Computed values

LuZr2Ga3 (Cmcm) was studied in r2SCAN, where its volume equals 20.1 Å³/atom.